Q: What does HSE06 + spin-orbit coupling give for holes in Sr2CrN3 (P-1)?
A: The S (900 K, doping 1e+18 cm⁻³) is 779 μV/K, the S (900 K, doping 1e+19 cm⁻³) is 580 μV/K, the S (900 K, doping 1e+20 cm⁻³) is 382 μV/K and the S (900 K, doping 1e+21 cm⁻³) is 178 μV/K.

Q: What does HSE06 + spin-orbit coupling give for conduction electrons in half-Heusler TaPtGa?
A: The S (900 K, doping 1e+18 cm⁻³) is -626 μV/K, the S (900 K, doping 1e+19 cm⁻³) is -429 μV/K, the S (900 K, doping 1e+20 cm⁻³) is -244 μV/K and the S (900 K, doping 1e+21 cm⁻³) is -124 μV/K.

Q: What does HSE06 + spin-orbit coupling give for electrons in GaAlP2 (R3m)?
A: The S (900 K, doping 1e+18 cm⁻³) is -643 μV/K, the S (900 K, doping 1e+19 cm⁻³) is -445 μV/K, the S (900 K, doping 1e+20 cm⁻³) is -253 μV/K and the S (900 K, doping 1e+21 cm⁻³) is -109 μV/K.

Q: What does HSE06 + spin-orbit coupling give for hole-type charge carriers in orthorhombic strontium zirconate (#62)?
A: The S (900 K, doping 1e+18 cm⁻³) is 899 μV/K, the S (900 K, doping 1e+19 cm⁻³) is 701 μV/K, the S (900 K, doping 1e+20 cm⁻³) is 503 μV/K and the S (900 K, doping 1e+21 cm⁻³) is 305 μV/K.

Task: estimate the HSE06 + spin-orbit coupling result for conduction electrons in ordered InTe0.5S2.5 (#1).
Answer: S (900 K, doping 1e+18 cm⁻³) -694 μV/K, S (900 K, doping 1e+19 cm⁻³) -496 μV/K, S (900 K, doping 1e+20 cm⁻³) -301 μV/K and S (900 K, doping 1e+21 cm⁻³) -121 μV/K

Task: estimate the r2SCAN + spin-orbit coupling result for conduction electrons in Y2AgF7 (yttrium silver fluoride) (#166).
Answer: S (900 K, doping 1e+18 cm⁻³) -616 μV/K, S (900 K, doping 1e+19 cm⁻³) -418 μV/K, S (900 K, doping 1e+20 cm⁻³) -224 μV/K and S (900 K, doping 1e+21 cm⁻³) -56 μV/K

Q: What does r2SCAN + spin-orbit coupling give for holes in Cs2S2O8 (P21/c) (remark: The holes are so heavy that they may hop rather than move in bands, which the calculation assumes)?
A: The S (900 K, doping 1e+18 cm⁻³) is 890 μV/K, the S (900 K, doping 1e+19 cm⁻³) is 692 μV/K, the S (900 K, doping 1e+20 cm⁻³) is 493 μV/K and the S (900 K, doping 1e+21 cm⁻³) is 295 μV/K.

Q: What does r2SCAN + spin-orbit coupling give for hole-type charge carriers in CaVF7 (calcium vanadium fluoride) (#11) (remark: The holes are so heavy that they may hop rather than move in bands, which the calculation assumes)?
A: The S (900 K, doping 1e+18 cm⁻³) is 880 μV/K, the S (900 K, doping 1e+19 cm⁻³) is 681 μV/K, the S (900 K, doping 1e+20 cm⁻³) is 483 μV/K and the S (900 K, doping 1e+21 cm⁻³) is 285 μV/K.